First-principles data

## baddeleyite (zirconium(IV) oxide), hafnium-for-zirconium substitution next to a nitrogen-for-oxygen substitution, charge 0, spin 1/2, on the O site with 3 Zr at a mean 2.09 Å, about C1 symmetry, nucleus: Zr with 6 O at 2.04 to 2.27 Å and 1 N at 2.20 Å, 2.2 Å from the atom with the most spin
PBEsol on HSE06 geometries results
remark: this charge is never the stable one
quadrupolar coupling constant of ⁹¹Zr: -28.2 MHz
local spin population from Voronoi analysis: -0.007 electrons

## hafnium zirconate (HfZrO₄) (space group Pc), silicon-for-hafnium substitution next to a tungsten-for-hafnium substitution, polar orthorhombic phase, Hf and Zr in alternate (001) planes, charge 0, spin 1, about C1 symmetry, nucleus: Zr with 7 O at 2.06 to 2.26 Å, 3.35 Å from the atom with the most spin
DD-PBE0 on HSE06 geometries results
remark: not checked against measurements
quadrupolar coupling constant of ⁹¹Zr: -18.9 MHz

## zirconium(IV) silicate (ZrSiO₄) (space group I4₁/amd), nitrogen-for-oxygen substitution next to a vacancy on the oxygen sublattice, charge 0, spin 1/2, about Cs symmetry, nucleus: Zr with 6 O at 2.07 to 2.27 Å and 1 N at 2.12 Å, 3.06 Å from the atom with the most spin
DD-PBE0 on HSE06 geometries results
remark: this charge is never the stable one
quadrupolar coupling constant of ⁹¹Zr: -42.7 MHz
local spin population from Voronoi analysis: 0.046 electrons